gas-phase reaction CH3C(CH3)C(CH3)CH3 → CH3C(CH3)CCH3 + CH3 | a collision-limit estimate on r²SCAN-D4//PBE0-D3(BJ) with Lindemann falloff (remark: not checked against measurements) | log10 of the upper limit to the rate constant in s⁻¹ at 300 °C in 100 Pa of N2 -13.8
SiHCl3 adsorbed on the Ru(0001)(2×2)-O surface with O in hcp hollows at 1/4 ML, coverage 0.99 per nm², reacted: split into SiCl2 (on O and Ru), H (on Ru) and Cl (on Ru), 1 Si-H and 1 Si-Cl bonds opened | r²SCAN+rVV10 | shortest adsorbate–surface Cl–Ru distance 2.47 Å | shortest adsorbate–surface Si–Ru distance 2.38 Å | shortest adsorbate–surface H–Ru distance 1.81 Å | shortest adsorbate–surface Si–O distance 1.61 Å
amorphous Ga-Zn-O with Ga:Zn = 1:5, Zn atom (bonded to 4 O; 3.72 Å from the defect) at an O vacancy holding two H (charge +2; as one H on metal and a hydroxyl; the missing O was bonded to 4 Zn; nearest metals Zn at 2.1 Å, Zn at 2.2 Å, Zn at 2.3 Å, Zn at 2.8 Å and Zn at 3.7 Å) | DFT (r2SCAN) (remark: not checked against measurements; a learned potential made the glass; without the cell's charged background, about 0.2 eV higher per unit of positive charge; with the core hole its sign may differ) | Zn 1s binding energy shift without final-state effects, relative to the Zn average in the defect-free film -0.01 eV | initial-state Zn 1s core-level binding energy shift relative to the same atom in the defect-free structure 0.03 eV
freestanding (001)-oriented tetragonal ZrO2 (P42/nmc) thin film with a thickness of 6 cation layers, indexed on a 3.6 × 3.6 × 5.2 Å cell, with 2 NH3 taken up on each face per 26 Å² cell | PBEsol on r²SCAN+rVV10 geometries (remark: not checked against measurements) | relative energy of the parent bulk polymorph, referenced to bulk monoclinic P21/c 78.7 meV per cation
[Fe(CN)(H2O)5]⁺ cation in water, octahedral, quintet, ligand bound by 1 C; ligand, in any protonation state: cyanide | B3LYP-D4/C-PCM with no outer waters | d(Fe–C_ligand) 2.118 Å | d_min(Fe–OH2) 2.175 Å | longest Fe–O(aqua) distance 2.204 Å
F segregant at the Ti-terminated Mo(110)/TiN(111) coincidence interface, one solute atom per 0.98 nm², matched at 14:13 surface cells, rotated by 0.8°, TiN strained by 0.2% and -2.7% | DFT-PBEsol (remark: the same calculation in r2SCAN missed its lab check; an idealized interface, with no sites tried inside the TiN) | free-surface minus interface segregation energy per solute atom (Rice-Wang, negative = embrittling), with the solute on the Mo fracture surface -2.41 eV
zincblende Si0.5Ge0.5, Si monovacancy, an ordered alloy, in its lowest form at each charge | DD-r²SCAN (remark: the spin is unsure; not checked against measurements) | defect relaxation volume in charge state -1 at E_F = E_VBM -11.2 Å³ | defect relaxation volume in charge state -1 at E_F = E_CBM -8.6 Å³ | linear strain dependence of the formation energy under in-plane biaxial tension on (001), defect charge -1, Fermi level pinned at the valence band edge 79 meV/% | strain derivative of the defect formation energy for uniaxial stress along [110] (tensile strain positive), charge state -1, E_F at the VBM, minimum over defect orientations 31 meV/% | max. dE_f/dε over orientations (uniaxial stress ∥ [110], tensile ε > 0, q = -1, E_F = E_VBM) 44 meV/%
gas-phase reaction SnMe(OH)3 → SnMe(OH)2 + OH | PBE0-D3(BJ) (remark: not checked against measurements) | bond dissociation enthalpy at 298 K 370.7 kJ/mol | entropy change of the reaction at 298 K and 1 bar 162 J/(mol K)
cleavage of chlorine from surface-bound Ta(CH3)3Cl2, with Ta(CH3)3Cl and Cl both staying adsorbed, on Al3Ta(110) terminated by aluminum | harmonic transition-state theory on RPBE//rev-vdW-DF2 | log10 of the reverse reaction rate per site in s⁻¹ at unit coverages and 300 °C 0.3 | log10 of the reactive sticking coefficient at 300 °C -12.1
Cu_Ru substitution at the Σ3 (112)[1-10] STGB in CsCl-type RuAl, 1.15 solute atoms per nm² | r²SCAN + Landauer transport (remark: this method missed its lab check on pure metals' clean boundaries; may not be converged) | ΔRA relative to the clean boundary 0.127 fΩ m² | area-specific resistance 0.782 fΩ m² | mean probability of electron backscattering at the interface 51.6 % | Landauer G/A 0.6592 ×10¹⁵ S/m²
gaseous CuBr⁺, doublet, cation of: copper monobromide | ωB97X-D3(BJ) | Cu–Br distance 2.266 Å
CoSi2 (cobalt silicide) (space group Fm-3m), Ge atom occupying a Co lattice site | PBEsol + defect scattering theory (remark: not checked against measurements) | residual resistivity increase per at.% of defects, dilute limit 5.76 μΩ cm per at.%
Σ89 (994)[1-10] symmetric tilt grain boundary in bcc Mo | r²SCAN + Landauer transport (remark: this method missed its lab check) | area-specific resistance 0.805 fΩ m² | mean probability of electron backscattering at the interface 49.0 % | Landauer G/A 0.6085 ×10¹⁵ S/m²
threefold-coordinated (sp²) amorphous BN, one NH3 molecule, at one cell's bottleneck, in a ring of 9 B and 9 N atoms, centred 2.48 Å from the nearest atom of the undisturbed glass, closest contact H to N 1.96 Å | PBE0-D3(BJ) on r²SCAN+rVV10 geometries (remark: not checked against measurements; the glass is a bond-switching model; for the intact gas, which may also react with the glass; the barrier is only a lower bound for its path; one of the path's saddles is unconfirmed, so the barrier may be too low; a lower path may be missing) | overall permeation barrier along the optimal minimum-energy path (MEP) through the glass, referenced to the isolated gas species 0.54 eV
TiN (titanium nitride) (space group Fm-3m), substitutional Fe on the Ti site at the maximum of the generalized stacking fault energy (GSFE) curve for 1/2[1-10] slip on the (110) plane | DFT (r2SCAN) (remark: not checked against measurements) | segregation energy at the site closest to the fault plane (negative = bound) -0.522 eV
low-k organosilicate glass (SiCOH) with a 2:3 CH3:Si ratio (Si27C18O45H54 supercell), reaction Si-O + NH3 → Si-NH2 + H-O of one molecule with one Si-O bond, at one 1.63 Å bond picked for a low product, with the attacked Si bonded to 3 O and 1 C, and the leaving O to 2 Si at an angle of 138° to the bond | PBE0-D3(BJ) on r²SCAN+rVV10 geometries (remark: not checked against measurements; the glass is a bond-switching model) | energy of the unreacted molecule adjacent to the bond vs. the isolated molecule and guest-free glass 0.36 eV
gaseous HfH3 | PBE0-D3(BJ) | Hf-H bond length (central atom to ligand) 1.845 Å | IAO charge on the central Hf 1.09 e | q_Bader(Hf), central atom 1.76 e
amorphous In-Ga-Zn-O (In:Ga:Zn = 2:1:1), O atom (bonded to 2 In and 1 Zn; to 2 In and 2 Zn without the defect; 3.30 Å from the defect) at an O vacancy (charge +2; the missing O was bonded to 1 In, 1 Ga and 2 Zn; nearest metals Zn at 1.9 Å, In at 2.4 Å, Zn at 2.8 Å, Ga at 2.8 Å and Ga at 3.6 Å) | DFT (r2SCAN) (remark: not checked against measurements; a learned potential made the glass; includes a lasting rearrangement of the glass; without the cell's charged background, about 0.2 eV higher per unit of positive charge; with the core hole its sign may differ) | O 1s binding energy shift without final-state effects, relative to the O average in the defect-free film -0.44 eV | initial-state O 1s core-level binding energy shift relative to the same atom in the defect-free structure -0.56 eV
α-AlF3 (space group R-3c), Mo atom occupying an Al lattice site, in the growth that favours it most, with chemical potentials relative to the elements of 0 eV for Mo and -5.07 eV for Al | r²SCAN with HSE06 band edges (remark: an unsure finite-size correction; not checked against measurements) | formation energy (charge +3, Fermi level at VBM) -7.27 eV | formation energy (charge +2, Fermi level at VBM) -6.47 eV
amorphous InGaZnO4 containing an O_i defect, at a site where it rests at charge 0 as a peroxide ion, with O bonded to Zn at 1.97 Å, Zn at 2.02 Å, In at 2.52 Å, and O bonded to Ga at 1.92 Å, In at 2.23 Å | hybrid DFT (HSE06) (remark: a learned potential made the glass; not checked against measurements, and a related check on crystals missed; a single hole may be bound too weakly; one site in one model; a lower form of another sort isn't counted) | (1−/0) acceptor level below the conduction band 0.32 eV | (2−/1−) double acceptor level below the conduction band 1.29 eV | (1−/0) acceptor level above the valence band 2.16 eV | (2−/1−) double acceptor level above the valence band 1.19 eV
nickel-doped o-HfO2 (Pbcn), dopant content 3.12% of cation sites, compensating oxygen-vacancy content 1.56% of oxygen sites, stress-free, one quasi-random Hf31NiO63 cell | DFT-PBEsol (remark: not checked against measurements) | short lattice constant of the pseudocubic cell 4.907 Å | median of the three pseudocubic lattice parameters 5.198 Å | longest edge of the pseudocubic cell 5.699 Å
SiBr3Cl* → SiBr2Cl* + Br* on the Si/Ti-terminated C54-TiSi2(131) surface (lattice parameters a < b < c) | harmonic transition-state theory on RPBE//rev-vdW-DF2 (remark: it probably has a faster way to split; no saddle, as the path falls straight to the products; a reactant or product has no intact minimum) | log10 of the reverse reaction rate per site in s⁻¹ at unit coverages and 300 °C -7.4
interstitial Na in amorphous Cu50Ta50, relaxed from the largest voids, mean over sites | RPBE on r²SCAN geometries (remark: the same calculation in r2SCAN missed its lab check; a learned potential made the glass; some hops end in hardly any well; single hops understate the barrier to diffusion) | E_m of the easiest single hop 0.99 eV
H-saturated Si(100)-2×1 (two H per dimer, one on each Si), band of the bend of SiH bonded to three Si (4 modes per cell) at the reacting site before the step Si-H* + SiMe3Cl → Si-SiMe3* + HCl, 1.2 nm² cell | DFT-PBEsol (remark: not checked against measurements; rough, from few k-points) | sum of the two in-plane components of the infrared intensity per cell 1200 km/mol
isolated neutral O–Sb atom pair, lowest electronic state found, relative to the separate atoms | scalar-relativistic ωB97M-V (remark: not checked against measurements) | E_int at R = 0.2 Å 7602.0 eV | E_int at R = 0.25 Å 4690.6 eV | E_int at R = 0.3 Å 3080.5 eV | E_int at R = 0.35 Å 2140.8 eV | E_int at R = 0.4 Å 1546.7 eV | E_int at R = 0.45 Å 1132.8 eV
gaseous BH(NMe2), name: (dimethylamido)hydridoboron | r²SCAN-D4//ωB97X-D3(BJ) (remark: not checked against measurements) | vertical ionization energy 7.72 eV | IE_ad 6.56 eV
CH2CHCH2(ads) → CH2CHCH(ads) + H(ads) on CoSi(100) with mixed Co/Si termination | rev-vdW-DF2 (remark: this method missed its lab check; the barrier may be too low, as DFT didn't follow the whole path) | E_TS − E_IS, with the adsorbed reactant as initial state 1.27 eV
electron-induced heterolytic cleavage SnClBr → SnBr⁺ + Cl⁻ in the gas phase | ωB97M-V//ωB97X-D3(BJ) (remark: not checked against measurements) | thermochemical threshold at 0 K 7.39 eV
isolated neutral P–Te atom pair, lowest electronic state found, the interaction energy over the bare nuclei's repulsion | scalar-relativistic r²SCAN (remark: not checked against measurements) | Coulomb screening function at an internuclear distance of 0.6 Å 0.0458 | Coulomb screening function at an internuclear distance of 0.7 Å 0.0323 | Coulomb screening function at an internuclear distance of 0.8 Å 0.0226 | Coulomb screening function at an internuclear distance of 0.9 Å 0.0162 | Coulomb screening function at an internuclear distance of 1 Å 0.0119 | Coulomb screening function at an internuclear distance of 1.1 Å 0.00888
substitutional Zr on the Se site in freestanding 1T-ZrSe2 monolayer | hybrid DFT (HSE06) (remark: a further charge may be stable) | stable defect charge q (E_F = midgap) 2 e | most positive stable charge state 2 e | lower limit of the stable charge-state range 0.00 e
Ge (space group Fd-3m), boron on a germanium site at a coherent twin boundary (CTB) on (111), charge -1 | HSE06 on r²SCAN geometries (VASP) (remark: not checked against measurements) | segregation energy at the site closest to the fault plane (negative = bound) 0.064 eV | segregation energy at the lowest-energy site near the fault (negative = bound) 0.003 eV
elementary step CH3CHCH* + * → CH3CHC* + H* on Co(0001) | harmonic transition-state theory on optB88-vdW//rev-vdW-DF2 (remark: the same calculation in rev-vdW-DF2 missed its lab check on barriers) | log10 of the forward rate constant in s⁻¹ at 200 °C 11.1 | log10 of the forward rate constant in s⁻¹ at 300 °C 11.4 | log10 of the forward rate constant in s⁻¹ at 400 °C 11.7 | log10 of the reverse reaction rate per site in s⁻¹ at unit coverages and 300 °C 8.3